Formula	Symmetry	Method	Theoretical band gap [eV]
Cu1 K1 Na2 O2	#139	SOGGA	1.54